Task: estimate the DFT (LDA) result for orthorhombic antipolar HfO<sub>2</sub> (space group No. 61, Pbca) containing magnesium on 6.25% of its cation sites and charge-balancing oxygen vacancies on 3.12% of its O sites (in-plane lattice fixed to the polar phase's (001) plane at -2% biaxial strain, most stable orientation of this phase, one Hf<sub>30</sub>Mg<sub>2</sub>O<sub>62</sub> special quasirandom structure) (remark: not checked against measurements).
Answer: energy referenced to the polar Pca21 film -43.0 meV per formula unit

Task: estimate the DFT-PBEsol result for tetragonal (P42/nmc) Hf0.5Zr0.5O2 with N on 3.12% of the anion sites and compensating vacancies on 1.56% of the O sites (clamped to the polar phase's (111) plane at +2% biaxial strain, in its own lowest orientation, one quasi-random Hf16Zr16O61N2 cell) (remark: the same calculation in r2SCAN+rVV10 missed its lab check; the tetragonal cell is distorted, and is tetragonal only on average).
Answer: energy referenced to the polar Pca21 film 8.3 meV per formula unit

Task: estimate the DFT-PBEsol result for the tetragonal (P42/nmc) phase of Hf<sub>0.5</sub>Zr<sub>0.5</sub>O<sub>2</sub> doped with Gd on 12.5% of cation sites, with 3.12% of the O sites vacant for charge compensation (in-plane lattice fixed to the polar phase's (111) plane at +2% biaxial strain, most stable orientation of this phase, one Hf<sub>14</sub>Zr<sub>14</sub>Gd<sub>4</sub>O<sub>62</sub> special quasirandom structure) (remark: the same calculation in r2SCAN+rVV10 missed its lab check; the polar phase is strongly distorted; the tetragonal cell is distorted, and is tetragonal only on average).
Answer: energy referenced to the polar Pca21 film -20.0 meV per formula unit

Task: estimate the DFT-r2SCAN result for Gd-doped polar orthorhombic ZrO<sub>2</sub> (Pca2₁) with Gd on 12.5% of cation sites and charge-compensating vacancies on 3.12% of O sites (in-plane lattice fixed to the polar phase's (001) plane at 0% biaxial strain, most stable orientation of this phase, one Zr<sub>28</sub>Gd<sub>4</sub>O<sub>62</sub> special quasirandom structure) (remark: not checked against measurements; a more distorted form of the stress-free polar phase is lower).
Answer: energy referenced to the polar Pca21 film 0.0 meV per formula unit

Q: What does r²SCAN+rVV10 give for La-doped polar orthorhombic ZrO<sub>2</sub> (Pca2₁) with La on 12.5% of cation sites and charge-compensating vacancies on 3.12% of O sites (in-plane lattice fixed to the polar phase's (111) plane at 0% biaxial strain, most stable orientation of this phase, one Zr<sub>28</sub>La<sub>4</sub>O<sub>62</sub> special quasirandom structure) (remark: not checked against measurements; the polar phase is strongly distorted; the best-oriented polar phase is strongly distorted)?
A: The energy referenced to the polar Pca21 film is 0.0 meV per formula unit.

Q: What does DFT (LDA) give for Y-doped polar orthorhombic HfO<sub>2</sub> (Pca2₁) with Y on 12.5% of cation sites and charge-compensating vacancies on 3.12% of O sites (in-plane lattice fixed to the polar phase's (001) plane at +2% biaxial strain, most stable orientation of this phase, one Hf<sub>28</sub>Y<sub>4</sub>O<sub>62</sub> special quasirandom structure) (remark: not checked against measurements)?
A: The energy referenced to the polar Pca21 film is -16.2 meV per formula unit.

Task: estimate the r²SCAN+rVV10 result for ZrO<sub>2</sub> (Pca2₁) (polar-phase (011) in-plane lattice, ε<sub>∥</sub> = 0%, this phase in its lowest-energy epitaxial orientation) (remark: not checked against measurements).
Answer: energy referenced to the polar Pca21 film 0.0 meV per formula unit

Task: estimate the DFT (LDA) result for Zn-doped m-ZrO<sub>2</sub> (P21/c), 3.12 cat% Zn, with 1.56% compensating O vacancies (in-plane lattice fixed to the polar phase's (001) plane at 0% biaxial strain, most stable orientation of this phase, one Zr<sub>31</sub>ZnO<sub>63</sub> special quasirandom structure) (remark: not checked against measurements).
Answer: energy referenced to the polar Pca21 film -34.3 meV per formula unit